Relaxed structures from a DFT study of a Ga vacancy near the interface of pseudomorphic Al0.5Ga0.5N on GaN(0001)

They can include metastable forms and reference structures, such as a clean host or a free molecule. Learned potentials proposed many of the starting structures, and made any amorphous part.

A periodic cell (Al80Ga239N320, charge -3), relaxed in HSE06:
639
Lattice="12.7344 11.0283 0 -12.7344 11.0283 0 0 0 25.6158" pbc="T T T"
N 0.001 1.839 0.715
N -4.778 4.595 0.68
N -1.591 4.597 0.719
N 1.589 4.594 0.667
N 4.777 4.597 0.711
N -6.37 7.351 0.68
N -3.183 7.354 0.723
N -0.003 7.352 0.674
N 3.185 7.354 0.715
N 6.365 7.352 0.673
N -11.142 10.11 0.719
N -7.961 10.108 0.674
N -4.774 10.11 0.722
N -1.595 10.109 0.679
N 1.593 10.112 0.723
N 4.773 10.11 0.678
N 7.96 10.111 0.724
N 11.139 10.108 0.678
N -9.554 12.865 0.667
N -6.366 12.868 0.715
N -3.186 12.866 0.678
N 0.001 12.868 0.726
N 3.181 12.866 0.682
N 6.368 12.868 0.726
N 9.547 12.866 0.678
N -4.778 15.623 0.674
N -1.59 15.625 0.725
N 1.589 15.623 0.682
N 4.777 15.625 0.727
N -3.182 18.382 0.723
N -0.003 18.379 0.68
N 3.185 18.381 0.725
Ga -3.188 3.674 1.335
Ga 0.006 3.68 1.343
Ga 3.178 3.674 1.326
Ga -4.78 6.431 1.338
Ga -1.586 6.436 1.347
Ga 1.587 6.429 1.329
Ga 4.779 6.435 1.342
Ga -9.546 9.195 1.347
Ga -6.373 9.189 1.335
Ga -0.006 9.187 1.335
Ga 3.188 9.192 1.346
Ga 6.361 9.187 1.335
Ga -7.966 11.946 1.329
Ga -1.598 11.944 1.337
Ga 4.77 11.944 1.338
Ga 11.138 11.945 1.333
Ga -11.137 11.952 1.343
Ga -4.772 11.951 1.346
Ga -6.365 14.708 1.342
Ga -3.191 14.702 1.335
Ga 3.178 14.702 1.339
Ga -4.782 17.458 1.333
Ga 1.586 17.46 1.339
Ga -0.005 20.217 1.335
Ga -3.179 9.194 1.35
Ga 9.555 9.193 1.35
Ga 1.596 11.95 1.351
Ga 7.964 11.95 1.351
Ga 0.003 14.708 1.352
Ga 6.372 14.708 1.352
Ga -1.588 17.465 1.351
Ga 4.78 17.466 1.352
N -3.186 3.675 3.292
N 0.001 3.678 3.291
N 3.181 3.675 3.278
N -4.777 6.433 3.296
N -1.591 6.435 3.297
N 1.589 6.433 3.283
N 4.777 6.435 3.291
N -9.55 9.192 3.298
N -6.369 9.19 3.292
N -3.182 9.191 3.303
N -0.002 9.19 3.292
N 3.185 9.193 3.297
N 6.365 9.19 3.291
N 9.552 9.191 3.303
N -11.141 11.948 3.292
N -7.962 11.946 3.283
N -4.773 11.948 3.296
N -1.594 11.947 3.295
N 1.593 11.949 3.304
N 4.773 11.947 3.296
N 7.96 11.949 3.303
N 11.139 11.946 3.289
N -6.366 14.706 3.291
N -3.186 14.704 3.292
N 0.001 14.707 3.305
N 3.181 14.705 3.298
N 6.369 14.707 3.305
N -4.778 17.461 3.289
N -1.591 17.463 3.304
N 1.589 17.462 3.297
N 4.777 17.464 3.305
N -0.003 20.218 3.292
Ga 0 1.839 3.931
Ga -4.772 4.596 3.942
Ga -1.59 4.595 3.935
Ga 1.595 4.595 3.935
Ga 4.772 4.593 3.932
Ga 3.182 7.35 3.93
Ga -6.365 7.356 3.942
Ga -3.182 7.351 3.939
Ga 0.002 7.351 3.938
Ga 6.366 7.351 3.937
Ga -11.143 10.112 3.935
Ga -7.959 10.113 3.938
Ga -4.777 10.11 3.937
Ga -1.591 10.109 3.941
Ga 1.591 10.107 3.937
Ga 4.775 10.108 3.94
Ga 7.957 10.108 3.938
Ga 11.143 10.111 3.941
Ga -9.55 12.87 3.936
Ga -6.37 12.867 3.93
Ga -3.185 12.867 3.94
Ga -0.002 12.866 3.938
Ga 3.184 12.867 3.941
Ga 6.367 12.866 3.938
Ga 9.554 12.868 3.941
Ga -4.778 15.624 3.937
Ga -1.596 15.624 3.938
Ga 1.591 15.626 3.942
Ga 4.775 15.625 3.939
Ga -3.188 18.38 3.939
Ga -0.001 18.384 3.942
Ga 3.182 18.385 3.94
N -0.003 1.837 5.876
N -4.774 4.596 5.895
N -1.592 4.596 5.884
N 1.592 4.595 5.877
N 4.774 4.595 5.875
N -6.366 7.354 5.895
N -3.181 7.351 5.893
N -0.001 7.353 5.885
N 3.183 7.355 5.875
N 6.368 7.353 5.885
N -11.143 10.109 5.885
N -7.959 10.109 5.886
N -4.775 10.109 5.89
N -1.591 10.11 5.894
N 1.591 10.11 5.89
N 4.775 10.11 5.892
N 7.957 10.11 5.892
N 11.142 10.11 5.892
N -9.551 12.867 5.877
N -6.366 12.865 5.875
N -3.184 12.867 5.891
N -0.001 12.867 5.893
N 3.183 12.868 5.895
N 6.366 12.867 5.893
N 9.551 12.867 5.892
N -4.775 15.625 5.885
N -1.594 15.624 5.892
N 1.591 15.626 5.896
N 4.775 15.625 5.894
N -3.187 18.38 5.892
N -0.002 18.382 5.895
N 3.183 18.384 5.894
Ga -3.176 3.678 6.537
Ga 0.006 3.675 6.535
Ga 3.184 3.676 6.549
Ga -4.772 6.435 6.536
Ga -1.585 6.429 6.54
Ga 1.596 6.428 6.534
Ga 4.77 6.428 6.533
Ga -9.552 9.2 6.54
Ga -6.37 9.196 6.538
Ga -3.184 9.19 6.536
Ga 0.001 9.184 6.537
Ga 3.183 9.183 6.534
Ga 6.366 9.185 6.536
Ga 9.55 9.19 6.536
Ga -1.595 11.947 6.534
Ga 1.59 11.944 6.534
Ga 4.776 11.945 6.534
Ga 7.961 11.947 6.534
Ga -11.141 11.954 6.535
Ga -7.961 11.954 6.535
Ga -4.782 11.95 6.535
Ga 11.149 11.951 6.536
Ga -6.375 14.703 6.534
Ga -3.191 14.706 6.536
Ga -0.003 14.706 6.534
Ga 3.183 14.706 6.534
Ga 6.369 14.706 6.534
Ga -4.783 17.458 6.539
Ga -1.596 17.463 6.535
Ga 1.591 17.467 6.536
Ga 4.775 17.466 6.536
Ga 0.003 20.225 6.538
N -3.183 3.677 8.486
N -0.005 3.667 8.466
N 3.184 3.676 8.471
N -4.773 6.433 8.488
N -1.586 6.43 8.491
N 1.597 6.442 8.463
N 4.769 6.443 8.464
N -9.552 9.197 8.492
N -6.367 9.191 8.487
N -3.182 9.188 8.49
N 0 9.19 8.486
N 3.183 9.196 8.486
N 6.366 9.191 8.485
N 9.547 9.188 8.489
N -11.154 11.947 8.466
N -7.949 11.947 8.463
N -4.771 11.944 8.486
N -1.591 11.949 8.486
N 1.591 11.95 8.489
N 7.957 11.949 8.489
N 11.138 11.945 8.485
N 4.775 11.95 8.487
N -6.362 14.694 8.464
N -3.184 14.705 8.485
N 0 14.706 8.489
N 3.183 14.707 8.487
N 6.366 14.707 8.49
N -4.782 17.459 8.487
N -1.595 17.461 8.489
N 1.592 17.465 8.489
N 4.774 17.465 8.491
N -0.001 20.219 8.487
Ga 0.01 1.844 9.132
Ga -4.768 4.595 9.126
Ga -1.57 4.585 9.145
Ga -3.174 7.347 9.131
Ga 0.02 7.339 9.142
Ga 3.182 7.339 9.129
Ga 6.348 7.339 9.139
Ga -6.363 7.359 9.127
Ga -11.142 10.133 9.145
Ga -7.96 10.134 9.142
Ga -4.777 10.11 9.129
Ga -1.588 10.107 9.126
Ga 1.591 10.104 9.128
Ga 4.775 10.105 9.125
Ga 7.954 10.107 9.128
Ga 11.144 10.112 9.127
Ga -6.379 12.871 9.13
Ga -3.188 12.868 9.125
Ga -0.003 12.866 9.127
Ga 3.184 12.867 9.123
Ga 6.367 12.866 9.127
Ga 9.557 12.869 9.126
Ga -4.797 15.615 9.139
Ga -1.6 15.622 9.128
Ga 1.591 15.629 9.124
Ga 4.775 15.628 9.127
Ga -3.197 18.375 9.13
Ga -0.003 18.387 9.127
Ga 3.182 18.394 9.131
Ga 1.608 4.587 9.183
Ga 4.76 4.586 9.184
Ga -9.549 12.884 9.183
N 1.431 4.691 11.021
N 4.939 4.69 11.022
N -9.548 12.677 11.021
N -0.014 1.83 11.084
N -4.786 4.591 11.08
N -1.634 4.586 11.093
N -6.356 7.34 11.081
N -3.183 7.349 11.088
N -0.01 7.395 11.086
N 3.181 7.366 11.081
N 6.382 7.396 11.084
N -11.174 10.076 11.093
N -7.928 10.077 11.087
N -4.768 10.103 11.087
N -1.592 10.124 11.08
N 1.591 10.12 11.086
N 4.774 10.123 11.08
N 7.957 10.122 11.085
N 11.134 10.106 11.082
N -6.358 12.857 11.081
N -3.176 12.865 11.08
N 0 12.868 11.086
N 3.185 12.875 11.079
N 6.361 12.868 11.086
N 9.547 12.865 11.081
N -4.732 15.618 11.084
N -1.582 15.617 11.085
N 1.597 15.627 11.08
N 4.769 15.624 11.085
N -3.189 18.379 11.087
N -0.008 18.369 11.081
N 3.18 18.378 11.088
Ga -3.19 3.673 11.724
Ga 0.048 3.69 11.702
Ga -4.769 6.426 11.72
Ga -1.568 6.423 11.701
Ga 1.6 6.387 11.712
Ga 4.767 6.393 11.698
Ga -9.55 9.216 11.701
Ga -6.363 9.182 11.722
Ga -3.176 9.189 11.71
Ga -0.004 9.197 11.723
Ga 3.185 9.179 11.709
Ga 6.365 9.197 11.723
Ga 9.546 9.19 11.709
Ga 1.594 11.949 11.711
Ga 4.77 11.947 11.722
Ga -11.107 11.981 11.702
Ga -7.994 11.977 11.712
Ga -4.784 11.953 11.709
Ga -1.598 11.95 11.722
Ga 7.963 11.953 11.711
Ga 11.15 11.951 11.721
Ga -6.407 14.718 11.698
Ga -3.182 14.702 11.722
Ga 0.005 14.708 11.711
Ga 3.18 14.707 11.722
Ga 6.364 14.708 11.711
Ga -4.8 17.449 11.71
Ga -1.6 17.457 11.709
Ga 1.588 17.467 11.72
Ga 4.777 17.47 11.709
Ga -0.01 20.211 11.723
N -3.224 3.656 13.697
N 0.018 3.691 13.675
N -4.805 6.412 13.693
N 1.557 6.429 13.698
N -1.562 6.452 13.668
N 4.809 6.465 13.668
N -9.521 9.206 13.667
N -6.39 9.164 13.696
N -3.15 9.208 13.669
N -0.032 9.184 13.696
N 3.213 9.215 13.669
N 6.337 9.184 13.696
N 9.577 9.208 13.669
N -7.98 11.919 13.698
N -1.62 11.933 13.693
N 4.743 11.935 13.693
N 11.106 11.927 13.694
N -11.121 11.955 13.675
N -4.741 11.962 13.669
N 1.623 11.97 13.669
N 7.986 11.968 13.67
N -6.323 14.718 13.668
N -3.205 14.685 13.696
N 0.034 14.723 13.669
N 3.152 14.689 13.692
N 6.393 14.723 13.669
N -4.806 17.445 13.69
N 1.56 17.443 13.692
N -1.564 17.476 13.668
N 4.806 17.478 13.668
N -0.039 20.193 13.696
N 3.151 3.657 14.015
Ga 4.747 4.579 14.234
Ga 0.015 1.847 14.273
Al -4.776 4.593 14.269
Ga -1.581 4.591 14.273
Al 1.614 4.583 14.255
Al 0.006 7.349 14.261
Ga 3.185 7.338 14.27
Al 6.356 7.348 14.259
Al -6.365 7.351 14.268
Ga -3.175 7.351 14.276
Ga -11.143 10.12 14.273
Al -7.959 10.116 14.261
Ga -4.774 10.113 14.278
Al -1.593 10.11 14.269
Ga 1.596 10.108 14.279
Al 4.771 10.107 14.267
Ga 7.959 10.112 14.281
Al 11.14 10.11 14.266
Al -9.551 12.892 14.255
Ga -6.379 12.875 14.27
Al -3.19 12.866 14.267
Ga 0.001 12.868 14.281
Al 3.181 12.867 14.269
Ga 6.369 12.868 14.281
Al 9.552 12.866 14.268
Al -4.786 15.618 14.259
Ga -1.592 15.623 14.281
Al 1.59 15.625 14.268
Ga 4.776 15.628 14.281
Ga -3.19 18.379 14.276
Al -0.006 18.38 14.267
Ga 3.185 18.39 14.276
N 0.023 1.852 16.249
N -4.815 4.575 16.17
N -1.581 4.614 16.245
N 1.506 4.607 16.197
N -6.4 7.327 16.169
N -0.043 7.348 16.168
N 6.341 7.345 16.167
N -3.159 7.37 16.243
N 3.211 7.375 16.245
N -11.122 10.109 16.245
N -7.987 10.074 16.168
N -4.746 10.124 16.244
N -1.628 10.096 16.17
N 1.619 10.131 16.245
N 4.742 10.096 16.169
N 7.988 10.13 16.245
N 11.106 10.088 16.169
N -9.585 12.787 16.197
N -3.215 12.848 16.169
N 9.514 12.847 16.17
N -6.336 12.88 16.245
N 0.029 12.885 16.245
N 3.15 12.85 16.169
N 6.393 12.884 16.245
N -4.796 15.606 16.167
N -1.56 15.639 16.245
N 1.559 15.604 16.169
N 4.801 15.639 16.244
N -3.154 18.397 16.242
N -0.035 18.355 16.169
N 3.211 18.391 16.242
N 4.842 4.635 16.263
Ga 3.172 3.67 16.652
Ga -3.196 3.672 16.802
Al -0.005 3.683 16.801
Ga -4.784 6.427 16.803
Al -1.588 6.436 16.796
Ga 1.576 6.431 16.801
Al 4.783 6.433 16.793
Al -9.547 9.193 16.796
Ga -6.377 9.183 16.801
Al -3.181 9.194 16.799
Ga -0.012 9.187 16.802
Al 3.187 9.189 16.797
Ga 6.358 9.185 16.802
Al 9.554 9.193 16.799
Al -11.14 11.94 16.801
Ga -7.969 11.935 16.8
Ga -1.604 11.944 16.805
Ga 4.765 11.942 16.805
Ga 11.136 11.943 16.8
Al -4.776 11.952 16.797
Al 1.596 11.95 16.802
Al 7.964 11.951 16.801
Al -6.365 14.712 16.793
Ga -3.195 14.7 16.802
Al 0.004 14.708 16.802
Ga 3.173 14.7 16.806
Al 6.37 14.707 16.802
Ga -4.789 17.455 16.798
Al -1.59 17.463 16.8
Ga 1.581 17.457 16.803
Al 4.779 17.464 16.8
Ga -0.012 20.21 16.801
N 0.02 3.691 18.705
N 3.149 3.656 18.721
N -1.561 6.454 18.699
N 4.809 6.464 18.701
N -9.518 9.207 18.698
N -3.15 9.21 18.699
N 3.216 9.217 18.699
N 9.582 9.209 18.699
N -11.12 11.958 18.705
N -4.738 11.964 18.698
N 1.625 11.97 18.7
N 7.989 11.968 18.701
N -6.325 14.72 18.7
N 0.035 14.725 18.701
N 6.398 14.724 18.701
N -1.559 17.48 18.7
N 4.808 17.48 18.7
N -3.222 3.657 18.77
N -4.808 6.414 18.769
N 1.557 6.426 18.773
N -6.398 9.168 18.769
N -0.034 9.177 18.769
N 6.335 9.176 18.769
N -7.984 11.921 18.773
N -1.623 11.931 18.77
N 4.742 11.932 18.77
N 11.103 11.925 18.769
N -3.213 14.686 18.769
N 3.151 14.687 18.77
N -4.807 17.444 18.767
N 1.559 17.442 18.769
N -0.036 20.196 18.769
Ga 0.004 1.841 19.327
Al -4.782 4.592 19.332
Ga -1.586 4.6 19.329
Al 1.596 4.586 19.296
Ga 4.767 4.591 19.29
Al -6.373 7.349 19.331
Al -0.006 7.35 19.329
Al 6.359 7.349 19.327
Ga -3.175 7.357 19.33
Ga 3.191 7.357 19.324
Ga -11.137 10.113 19.329
Al -7.965 10.106 19.329
Ga -4.769 10.114 19.329
Al -1.598 10.107 19.331
Ga 1.599 10.114 19.33
Al 4.768 10.107 19.33
Ga 7.965 10.114 19.33
Al 11.135 10.105 19.329
Al -9.558 12.875 19.296
Ga -6.36 12.871 19.324
Al -3.191 12.863 19.33
Ga 0.007 12.871 19.333
Al 3.177 12.864 19.333
Ga 6.374 12.871 19.333
Al 9.544 12.863 19.33
Al -4.784 15.619 19.328
Ga -1.586 15.628 19.331
Al 1.585 15.621 19.333
Ga 4.782 15.629 19.334
Ga -3.179 18.384 19.329
Al -0.008 18.377 19.331
Ga 3.19 18.386 19.331
N -4.813 4.575 21.228
N 1.556 4.575 21.208
N -6.404 7.331 21.228
N -0.039 7.335 21.226
N 6.334 7.335 21.225
N -7.995 10.085 21.226
N -1.629 10.09 21.227
N 4.74 10.091 21.227
N 11.106 10.088 21.226
N -9.587 12.846 21.208
N -3.219 12.846 21.227
N 3.147 12.847 21.229
N 9.513 12.846 21.227
N -4.808 15.605 21.225
N 1.556 15.603 21.229
N -0.036 18.359 21.227
N 0.026 1.854 21.295
N -1.566 4.615 21.296
N 4.804 4.613 21.277
N -3.156 7.371 21.296
N 3.213 7.373 21.294
N -11.113 10.123 21.296
N -4.746 10.126 21.296
N 1.621 10.129 21.297
N 7.989 10.128 21.297
N -6.336 12.883 21.294
N 0.03 12.885 21.298
N 6.396 12.885 21.298
N -1.561 15.641 21.297
N 4.804 15.641 21.299
N -3.153 18.398 21.296
N 3.213 18.396 21.297
Al 0.007 3.681 21.85
Ga 3.174 3.671 21.838
Ga 1.582 6.424 21.847
Al 4.779 6.432 21.849
Ga -7.973 11.944 21.846
Al -11.136 11.952 21.85
Al -6.367 14.709 21.849
Ga -3.194 3.671 21.86
Ga -4.786 6.428 21.861
Al -1.588 6.437 21.861
Al -9.547 9.193 21.861
Ga -6.378 9.185 21.859
Al -3.18 9.194 21.862
Ga -0.011 9.184 21.859
Al 3.187 9.193 21.86
Ga 6.356 9.184 21.859
Al 9.555 9.193 21.862
Ga -1.603 11.942 21.861
Ga 4.764 11.942 21.863
Ga 11.132 11.942 21.858
Al -4.773 11.951 21.86
Al 1.596 11.95 21.864
Al 7.963 11.95 21.863
Ga -3.196 14.699 21.859
Al 0.004 14.708 21.865
Ga 3.173 14.699 21.864
Al 6.371 14.708 21.865
Ga -4.786 17.456 21.858
Al -1.588 17.465 21.863
Ga 1.581 17.456 21.862
Al 4.78 17.465 21.864
Ga -0.011 20.213 21.859
N 4.811 6.454 23.749
N -11.108 11.967 23.75
N -6.332 14.726 23.749
N -3.219 3.657 23.821
N 0.034 3.697 23.75
N 3.149 3.657 23.806
N -4.81 6.414 23.822
N 1.557 6.414 23.812
N -1.558 6.455 23.757
N -9.516 9.209 23.758
N -6.401 9.17 23.82
N -3.149 9.211 23.759
N -0.035 9.172 23.82
N 3.218 9.213 23.757
N 6.332 9.172 23.82
N 9.585 9.211 23.759
N -7.994 11.927 23.812
N -1.626 11.928 23.822
N 4.74 11.929 23.823
N 11.107 11.927 23.82
N -4.74 11.967 23.757
N 1.627 11.969 23.761
N 7.993 11.968 23.76
N -3.217 14.685 23.82
N 0.035 14.725 23.761
N 3.149 14.686 23.825
N 6.401 14.725 23.762
N -4.809 17.443 23.819
N 1.557 17.442 23.823
N -1.557 17.482 23.76
N 4.81 17.482 23.761
N -0.035 20.198 23.82
Ga 0.006 1.842 24.379
Al -4.779 4.594 24.398
Ga -1.585 4.598 24.383
Al 1.589 4.593 24.385
Ga 4.778 4.598 24.375
Al -0.003 7.35 24.391
Al 6.362 7.35 24.391
Al -6.371 7.351 24.398
Ga -3.178 7.356 24.388
Ga 3.188 7.354 24.379
Ga -11.138 10.114 24.383
Al -7.963 10.109 24.392
Ga -4.771 10.113 24.387
Al -1.596 10.107 24.397
Ga 1.597 10.112 24.387
Al 4.771 10.107 24.396
Ga 7.963 10.112 24.388
Al 11.138 10.108 24.395
Al -9.555 12.866 24.385
Ga -6.364 12.871 24.379
Al -3.188 12.865 24.395
Ga 0.004 12.87 24.39
Al 3.179 12.865 24.399
Ga 6.372 12.87 24.39
Al 9.547 12.865 24.396
Al -4.781 15.621 24.391
Ga -1.588 15.627 24.389
Al 1.587 15.622 24.4
Ga 4.78 15.627 24.391
Ga -3.18 18.384 24.387
Al -0.005 18.379 24.398
Ga 3.188 18.385 24.389
